Simulation summary

Compound; System; Method; Remark; Result
amorphous InGaZnO4 of low density (5.53 g/cm³); "Zn atom (bonded to 4 O; 3.16 Å from the defect) at interstitial H (charge -1; as a hydroxyl; nearest metals Zn at 2.5 Å, Zn at 2.5 Å, Zn at 2.7 Å, Zn at 3.2 Å and Zn at 3.6 Å)"; DFT (r2SCAN); "such values missed their lab check; a learned potential made the glass; it may ionize in a larger cell; metals trap two of the electrons, and in HSE06 such forms are almost never as stable as charge +1; includes a lasting rearrangement of the glass"; "zinc-67 quadrupolar coupling C_Q -29.1 MHz; electric-field-gradient (EFG) asymmetry η 0.43"
amorphous In-Zn mixed oxide with a molar In-to-Zn ratio of 1:3; "Zn atom (neighbours O at 1.94, 1.96 and 1.97 Å; H at 1.74 Å; nearest metal Zn at 3.03 Å; 1.74 Å from the defect) at an O vacancy holding one H (charge +1; as H on metal; the missing O was bonded to 1 In and 3 Zn; nearest metals Zn at 1.9 Å, In at 2.1 Å, Zn at 2.3 Å, Zn at 2.8 Å and Zn at 3.2 Å)"; DFT (r2SCAN); "such values missed their lab check; a learned potential made the glass"; "zinc-67 quadrupolar coupling C_Q 22.8 MHz; electric-field-gradient (EFG) asymmetry η 0.51"
non-crystalline In–Ga–Zn oxide with [In]:[Ga]:[Zn] = 1:1:2; Zn atom (bonded to 4 O at 1.94 to 2.16 Å), defect-free, quenched sample 4; DFT (r2SCAN); "such values missed their lab check; a learned potential made the glass"; "zinc-67 quadrupolar coupling C_Q 22.0 MHz; electric-field-gradient (EFG) asymmetry η 0.15"
amorphous In-Zn mixed oxide with a molar In-to-Zn ratio of 1:5; "Zn atom (bonded to 5 O; 3.68 Å from the defect) at an O vacancy (charge 0; the missing O was bonded to 4 Zn; nearest metals Zn at 1.5 Å, Zn at 1.8 Å, Zn at 2.0 Å, Zn at 2.4 Å and Zn at 3.2 Å)"; HSE06 on r²SCAN geometries; "such values missed their lab check; a learned potential made the glass"; zinc-67 quadrupolar coupling C_Q -23.7 MHz
non-crystalline In–Ga–Zn oxide with [In]:[Ga]:[Zn] = 3:1:2; "Zn atom (neighbours O at 1.91, 1.99, 2.06 and 2.18 Å; nearest metal Zn at 2.67 Å; 2.04 Å from the defect) at an O vacancy (charge +2; the missing O was bonded to 1 In, 2 Ga and 1 Zn; nearest metals Zn at 2.0 Å, In at 2.1 Å, Ga at 2.2 Å, Ga at 2.3 Å and In at 3.7 Å)"; HSE06 on r²SCAN geometries; "such values missed their lab check; a learned potential made the glass; includes a lasting rearrangement of the glass"; "zinc-67 quadrupolar coupling C_Q -28.7 MHz; electric-field-gradient (EFG) asymmetry η 0.63"
amorphous In-Ga-Zn oxide (In:Ga:Zn = 1:1:4); "Zn atom (bonded to 4 O; 3.96 Å from the defect) at interstitial H (charge -1; as H on metal; nearest metals Ga at 1.5 Å, In at 2.3 Å, Zn at 2.5 Å, Zn at 2.5 Å and Zn at 3.1 Å)"; LAK on r²SCAN geometries; "such values missed their lab check; a learned potential made the glass; usually not the lowest form at this charge; includes a lasting rearrangement of the glass"; zinc-67 quadrupolar coupling C_Q 16.5 MHz
non-crystalline In–Ga–Zn oxide with [In]:[Ga]:[Zn] = 1:3:6; "Zn atom (bonded to 4 O; 3.88 Å from the defect) at interstitial H (charge -1; as H on metal; nearest metals Zn at 1.7 Å, In at 1.9 Å, Zn at 2.8 Å, Zn at 2.9 Å and Zn at 3.2 Å)"; HSE06 on r²SCAN geometries; "such values missed their lab check; a learned potential made the glass; usually not the lowest form at this charge"; zinc-67 quadrupolar coupling C_Q -26.3 MHz